DFT results

a free-standing (100) film of 8 cation layers cut from rock salt (Fm-3m) MgO (2×2 cell, with 1 H2O taken up on each face per 35 Å² cell) was studied in r²SCAN on r²SCAN+rVV10 geometries (remark: not checked against measurements), where its energy relative to the bulk rock salt (Fm-3m) phase and free H2O at 0 K equals 114.3 meV per cation.